## cyclo-CCCH2CHCCCHCH2 adsorption structure on Rh(211)
RPBE//rev-vdW-DF2 results
remark: the same calculation in rev-vdW-DF2 missed its lab check
ΔEf [CH4(g)/H2(g) reference]: 10.79 eV